crystal; space group; system; theory; result
gold germanide (Au5Ge); #12; -; LDA (VWN); N(E) within ~0.2 eV of E_F 0.336 states/eV per atom
SrBaBr2; R-3m; -; GGA-PBEsol; "N(E) within ~0.2 eV of E_F 0.708 states/eV per atom; average electron speed at the Fermi level 2.258 10⁵ m/s; arithmetic mean of the Voigt and Reuss shear moduli 4.65 GPa; aggregate Young's modulus Y (VRH) 12.78 GPa; second-order elastic constant C11 22.12 GPa; second-order elastic constant C12 10.35 GPa"
Cr2Co; Fd-3m; -1% biaxial strain in the (111) plane; mBEEF; "ΔE vs. the undeformed cell 3.000 meV per atom; average of the two in-plane principal stresses (tension taken as positive) -4.315 GPa"
Ba3NP; P63/mmc; -; rev-vdW-DF2; volume per atom 30.5 A^3/atom
Mg4SbAs7; #1; -; WC; CBM effective mass 0.45 mₑ
B5N3PAs; #44; 2 GPa; GGA-PBEsol; volume per atom 8.2 A^3/atom
LiAg5In2Al4Se12; #82; -; GGA-PBEsol; "highest phonon frequency at q = 0 for the cell used in the calculation 372.9 1/cm; energy of mixing ΔE_mix (reference states: Ag3InAl2Se6 and Li3InAl2Se6, both in space group I-4) -1.626 meV per atom; directional harmonic mean hole mass ⟨1/m_h*⟩⁻¹ 0.368 mₑ"
BaCuAgSnGe; #44; -; HSE; E_form -0.34 eV/atom